crystal & system & method & remark & quadrupole coupling C_Q of ¹⁷O [MHz] & field-gradient asymmetry η \\
\hline
amorphous InGaZnO4 & O atom (bonded to 3 In; 2.73 Å from the defect) at interstitial H (charge +1; as a hydroxyl; nearest metals Ga at 2.3 Å, In at 2.7 Å, In at 2.8 Å, Ga at 2.8 Å and In at 3.0 Å) & r2SCAN & such values missed their lab check; a learned potential made the glass & 5.17 & 0.20 \\